Computed values

initially bare α-Al2O3(0001), after replacing 10.2 O per nm² by S (in-plane supercell area: 1.37 nm2) was studied in RPBE//r2SCAN+rVV10 (remark: a rebuilt layer, which a real surface needn't reach), where its shift of the vacuum level from the unmodified surface, relative to the potential deep in the slab equals 2.21 eV.

Within HSE06//r2SCAN+rVV10, fluorinated rutile GeO2(110) with 5.6 terminal F/nm² and 5.6 bridging F/nm², plus 1.9 adsorbed HF/nm² (in-plane supercell area: 1.07 nm2) (remark: sensitive to the slab's thickness) is found to have a shift of the vacuum level from the unmodified surface, relative to the potential deep in the slab of 0.28 eV.

HF/m-WO3(001) at a coverage of 2.8 HF per nm², starting from the clean surface (in-plane supercell area: 1.08 nm2) was studied in HSE06//r2SCAN+rVV10, where its shift of the vacuum level from the unmodified surface, relative to the potential deep in the slab equals 0.16 eV.

Within RPBE//r2SCAN+rVV10, initially bare rutile SnO2(110), after replacing 0.8 O per nm² by S (in-plane supercell area: 1.29 nm2) (remark: sensitive to the slab's thickness) is found to have a shift of the vacuum level from the unmodified surface, relative to the potential deep in the slab of 0.03 eV.